Calculated properties

[DFT (r2SCAN)] Al2BP3 (I-4m2, #119): calculated minimum direct energy gap = 1.353 eV
[GW (G0W0 from PBE)] rock-salt LiCl (Fm-3m), at 2.5 GPa: calculated minimum direct energy gap = 9.457 eV; vs expt.: LiCl (NaCl structure, Fm-3m) at ambient pressure: band gap = 9.4 eV
[HSE06@PBE] rock-salt SrO, biaxial ε_∥ = +0.75%, (001) plane: calculated minimum direct energy gap = 5.079 eV; vs expt.: unstrained SrO (NaCl structure, Fm-3m): smallest direct gap = 5.79 eV (2 K, at X)
[DFT (PBEsol)] NaInO2 (P6_3/mmc, #194): calculated minimum direct energy gap = 0.893 eV; vs expt.: NaInO2 (R-3m): band gap = 3.9 eV (powder)
[DFT (PBEsol)] antifluorite Rb2O: calculated minimum direct energy gap = 2.212 eV
[HSE03] InGaAs2 (P-4m2), on the lattice of InGaP2: calculated minimum direct energy gap = 1.277 eV; vs expt.: Ga0.5In0.5As (alloy, F-43m): band gap = 0.72 eV (polycrystal, 300 K, direct, n = 5e16 to 2.5e18 cm-3, photoconductivity)
[mBJ] alpha-BeSO4, biaxial ε_∥ = +1%, (001) plane: calculated minimum direct energy gap = 10.31 eV
[PBE0@PBE] 6H-SiC, uniaxial strain ε = +0.8% along [0001]: calculated minimum direct energy gap = 4.785 eV; vs expt.: unstrained SiC (cubic, F-43m): smallest direct gap = 6.0 eV (300 K)
[optB86b-vdW] BeCdSSe (P3m1, #156), biaxial ε_∥ = -1.5%, (0001) plane: calculated minimum direct energy gap = 0.745 eV
[HSE06@PBE] Ruddlesden-Popper Ba2ZrO4: calculated minimum direct energy gap = 5.116 eV
[HSE06@PBE] NaBr (Fm-3m, #225), with the lattice vectors of AgBr: calculated minimum direct energy gap = 5.809 eV; vs expt.: unstrained NaBr (NaCl structure, Fm-3m): band gap = 7.5 eV
[vdW-DF2] double perovskite Ba2MgWO6 (Fm-3m): calculated minimum direct energy gap = 2.691 eV